Calculated properties

Task: estimate the rev-vdW-DF2 result for the band of the O-H stretch of weakly hydrogen-bonded OH bonded to Si (one mode per cell) at the reacting site after the step O-HfCl3* + H2S → O-HfCl2(SH)* + HCl (earlier: HfCl4 binds at O-H and loses Cl as HCl) on low-cristobalite SiO2(101) (single-silanol coverage: 4.9 nm⁻²) (1.6 nm² cell) (remark: not checked against measurements; the product may have lower forms).
Answer: infrared intensity (per cell, field normal to the surface) 230 km/mol

Task: estimate the harmonic transition-state theory on r2SCAN+rVV10//rev-vdW-DF2 result for the reaction MoOCl4* → MoOCl3* + Cl* on Mo(110) precovered with 5.3 Cl per nm² (1.12 nm² cell) (remark: the same calculation in rev-vdW-DF2 missed its lab check on clean surfaces' barriers; the layer rearranges into a higher form than its reference, and a lower one may exist; it may split as it lands).
Answer: log10 of the forward rate constant in s⁻¹ (200 °C) 10.3, log10 of the forward rate constant in s⁻¹ (300 °C) 10.8, log10 of the forward rate constant in s⁻¹ (400 °C) 11.1 and log10 of the backward rate constant in s⁻¹ (300 °C, per site at unit coverages) 5.7

Q: What does HSE06 give for an N vacancy close to the Si3N4/GaN interface for the two polar orientations of GaN (5.1 Å into the amorphous Si3N4 from interface 1, the Ga face, (0001), of GaN against Si3N4, at a site bonded to 3 Si) (remark: one site in one model; includes a wider rearrangement of the stack; this method missed its lab check; includes rebonding)?
A: The vertical level above valence band of GaN (charge +1 to 0) is 3.75 eV, the relaxation energy after the vertical transition (charge +1 to 0) is 1.29 eV, the vertical level above valence band of GaN (charge 0 to +1) is 0.94 eV, the relaxation energy after the vertical transition (charge 0 to +1) is 1.52 eV and the mass-weighted displacement ΔQ between the charge states (+1/0) is 6.3 amu^½ Å.

Task: estimate the r²SCAN result for the polar o-phase of HfO2 (Pca2₁) ((101) film at +2% biaxial strain) (remark: not checked against measurements).
Answer: lattice constant a 5.260 Å, lattice constant b 5.130 Å and lattice constant c 5.066 Å

Q: What does r2SCAN+rVV10 on rescaled r2SCAN geometries give for interstitial B in Ru (P63/mmc) (under 1 bar each of B2H6 and H2, if no compound forms) (remark: the same calculation in r2SCAN missed its lab check on heats of solution; beyond the dilute limit, so only a formal value)?
A: The log10 of the solubility in B atoms per host atom (400 °C) is -1.5 and the log10 of the solubility in B atoms per host atom (800 °C) is 1.0.

Task: estimate the r2SCAN with semicore states result for an In atom (bonded to 4 O at 2.01 to 2.10 Å) in amorphous 1:1:4 indium-gallium-zinc oxide (defect-free, quenched sample 1) (remark: such values missed their lab check, which had only other elements; a learned potential made the glass).
Answer: quadrupole coupling C_Q of ¹¹⁵In -151 MHz

Q: What does HSE06 give for an As-on-Ga antisite defect neighboring a Ga vacancy in cubic gallium(III) arsenide (in its lowest form at each charge)?
A: The relaxation volume (charge -2, Fermi level at the valence band top) is -10.2 Å³, the relaxation volume (charge -2, Fermi level at the conduction band bottom) is -47.7 Å³, the slope of the formation energy with tensile biaxial strain in the (001) plane (charge -2, Fermi level at the valence band top) is 53 meV/%, the slope of the formation energy with tensile strain under uniaxial stress along [110] (charge -2, Fermi level at the valence band top, minimum over orientations) is 19 meV/% and the slope of the formation energy with tensile strain under uniaxial stress along [110] (charge -2, Fermi level at the valence band top, maximum over orientations) is 33 meV/%.

Q: What does LAK on r2SCAN geometries give for an O atom (bonded to 2 In and 1 Ga; 2.78 Å from the defect) at interstitial H (charge -1; as H on metal; nearest metals In at 1.9 Å, In at 2.0 Å, Zn at 2.8 Å, In at 2.9 Å and Ga at 3.2 Å) in amorphous 1:4:1 indium-gallium-zinc oxide (remark: such values missed their lab check; a learned potential made the glass; usually not the lowest form at this charge)?
A: The quadrupole coupling C_Q of ¹⁷O is 4.66 MHz.

Task: estimate the r2SCAN-D4//ωB97X-D3(BJ) result for the ionizing electron–CoBr(CO)2 collision producing CoBr(CO) + CO⁺ + 2e in the gas phase (remark: not checked against measurements).
Answer: thermochemical threshold energy at 0 K 15.12 eV

Task: estimate the r²SCAN result for a C-on-Si antisite defect neighboring interstitial H in 4H-carborundum (4H polytype, charge -1, Cs symmetry, atom: the defect's C, with 1 H and 3 C as neighbours).
Answer: on-site force constant (stiffest axis, with all other atoms held) 40.7 eV/Å², on-site force constant (middle axis, with all other atoms held) 22.5 eV/Å² and on-site force constant (softest axis, with all other atoms held) 22.3 eV/Å²

Task: estimate the PBE0-D3(BJ)/SMD//B3LYP-D4 result for the reaction H2O2 + Ti(OH)3(OSi(OH)3) → Ti(OH)3(OOH) + Si(OH)4 in aqueous solution (undissociated molecules at 1 mol/L in pure water, no explicit solvent) (remark: checked against only a few measurements).
Answer: Gibbs energy of reaction at 25 °C 5.3 kJ/mol

Task: estimate the r2SCAN-D4//PBE0-D3(BJ) result for the gas-phase reaction SiH3(SH) → SiH2 + H2S (remark: not checked against measurements; the saddle lies below the separated products).
Answer: activation enthalpy at 298 K (one step) 245.1 kJ/mol

Q: What does LAK on r2SCAN geometries give for an O atom (bonded to 2 Ga and 1 Zn; 3.02 Å from the defect) at interstitial H (charge -1; as H on metal; nearest metals Zn at 1.7 Å, In at 1.9 Å, Zn at 2.6 Å, Ga at 2.8 Å and Ga at 3.0 Å) in a-InGaZnO4 obtained at a quenching rate of 270 K ps⁻¹ (remark: such values missed their lab check; a learned potential made the glass; usually not the lowest form at this charge)?
A: The quadrupole coupling C_Q of ¹⁷O is 4.79 MHz.

Task: estimate the r²SCAN result for the substitutional Ti-Ti pair on Cu sites in cubic copper (Fm-3m, cubic) (108-site supercell, 3.56 Å apart, on lattice sites 3.57 Å apart, sharing 4 host neighbours) (remark: this method missed its lab check on indium's pairs in Cu and Ag; the interaction reaches far, so further shells and periodic images may matter).
Answer: binding energy (positive if they attract) 0.077 eV

Q: What does harmonic transition-state theory on r2SCAN+rVV10//rev-vdW-DF2 give for CH2N(ads) → CH2(ads) + N(ads) on HfSi(210) (Si termination, b < c < a setting) (remark: the same calculation in rev-vdW-DF2 missed its lab check on barriers)?
A: The log10 of the forward rate constant in s⁻¹ (200 °C) is -3.6, the log10 of the forward rate constant in s⁻¹ (300 °C) is -0.6, the log10 of the forward rate constant in s⁻¹ (400 °C) is 1.5 and the log10 of the backward rate constant in s⁻¹ (300 °C, per site at unit coverages) is -6.4.

Q: What does LAK on r2SCAN geometries give for a Ga atom (neighbours O at 1.83 and 1.83 Å; H at 1.76 Å; nearest metal Zn at 2.81 Å; 1.76 Å from the defect) with the most spin in its sphere at an O vacancy holding one H (charge 0; as H on metal; the missing O was bonded to 2 In and 1 Ga; nearest metals Ga at 1.9 Å, In at 2.0 Å, In at 2.3 Å, Ga at 3.3 Å and Zn at 3.4 Å) in amorphous 3:2:1 indium-gallium-zinc oxide (remark: a learned potential made the glass; it may ionize in a larger cell; this form is never the stable one in HSE06)?
A: The net s spin on the atom (in its PAW sphere) is 0.162 electrons, the net p spin on the atom (in its PAW sphere) is 0.119 electrons and the net d spin on the atom (in its PAW sphere) is 0.002 electrons.

Task: estimate the DD-PBE0 on HSE06 geometries result for C replacing N neighboring interstitial O in β-trisilicon tetranitride (P63/m, hexagonal) (charge 0, spin 1/2, on the N site with 3 Si at a mean 1.74 Å, about Cs symmetry).
Answer: net spin on all the C atoms 0.13 electrons, net spin on all the N atoms 0.09 electrons, net spin on all the O atoms 0.67 electrons and net spin on all the Si atoms 0.11 electrons

Task: estimate the RPBE//rev-vdW-DF2 result for monoclinic molybdenum trichloride oxide (P21/c, monoclinic) (remark: has imaginary modes; open d shells are described poorly without a U; only collinear orders in a small cell were searched).
Answer: net magnetic moment per formula unit 0.00 μB and largest atomic moment 0.80 μB

Q: What does r2SCAN ΔSCF on r2SCAN+rVV10 geometries give for a C atom (bonded to H and 2 C, and to Si of the surface) of intact adsorbed Pt(MeCp)Me3 on bare NiSi(010), in the setting Pnma, whose b is the shortest axis (coverage 0.89 per nm²) (remark: its lab check passed, but had no case like this; the thin slab distorts; the surface is metastable, as it has a lower form; partly dissociated, with a bond stretched by over 18%; at best metastable, as a reacted form is lower)?
A: The core-level C 1s binding energy (from the Fermi level, calibrated to one measured line) is 284.47 eV.

Q: What does rev-vdW-DF2//r2SCAN+rVV10 give for the reaction SiH4(g) + H* → SiH3* + H2(g) (exchange with a surface group; the molecule's Si atom gives one of its own H atoms to the leaving group, and takes the surface's) at a surface Si atom on H-terminated Si(111) (1.15 nm² cell) (remark: not checked against measurements)?
A: The activation barrier (from the adsorbed state) is 2.25 eV, the transition-state energy (relative to the separated reactants) is 2.11 eV, the reverse barrier (from the adsorbed products) is 2.38 eV and the overall barrier (largest rise from any state to a later one, desorption included) is 2.25 eV.

Q: What does ωB97M-V//ωB97X-D3(BJ) give for the gas-phase silylation MoO2Br2 + Si2H6 → MoO2(SiH3)Br + SiH3Br (remark: not checked against measurements; DFT didn't confirm the whole path; part of the path wasn't followed, so the barrier may be higher)?
A: The transition-state enthalpy at 298 K (relative to the separated reactants, singlet path) is 116.4 kJ/mol.

Q: What does HSE06 on r2SCAN geometries (VASP) give for Zr_Al at the ISF on the (111) plane in cubic aluminium nitride (F-43m, cubic) (charge +1, relative to its site in the bulk on the polar fault's lower-energy side) (remark: not checked against measurements; uncertain by about 0.02 eV from the potential step across the fault)?
A: The site energy (0.3 Å from the fault's middle towards the cation face, in hexagonal stacking) is 0.185 eV, the site energy (2.2 Å from the fault's middle towards the anion face, in hexagonal stacking) is 0.484 eV and the site energy (2.8 Å from the fault's middle towards the cation face, in cubic stacking) is -0.065 eV.

Task: estimate the LDA on r2SCAN+rVV10 geometries result for an isolated GaN(10-10) slab of 6 cation planes built from the P6_3mc wurtzite phase (2×1 cell, with 2 HF taken up on each face per 33 Å² cell) (remark: not checked against measurements; sensitive to the arrangement of H).
Answer: magnitude of the difference between its faces' vacuum levels 0.00 eV

Task: estimate the r2SCAN with HSE06 band edges result for interstitial Mg in β-gallia (C2/m, monoclinic) (remark: a further charge may be stable; a lower state may be missing).
Answer: highest stable charge 2 e and lowest stable charge 0.00 e